DFT results

## free-standing brookite TiO2 nanosheet with (001) faces and 6 cation layers, indexed on a 9.2 × 5.4 × 5.1 Å cell, with 1 NH3 taken up on each face per 50 Å² cell
one-shot HSE06 on r²SCAN+rVV10 orbitals and geometries results
remark: not checked against measurements; sensitive to the arrangement of H
change in ionisation energy from the bare film (from the bulk band edge, mean of both faces): -1.07 eV

## freestanding HfO2 membrane with (011) faces and 8 cation layers, derived from the monoclinic P21/c polymorph, with 1 HCl taken up on each face per 37 Å² cell
one-shot HSE06 on r²SCAN+rVV10 orbitals and geometries results
remark: not checked against measurements; sensitive to the arrangement of H
change in ionisation energy from the bare film (from the bulk band edge, mean of both faces): 1.61 eV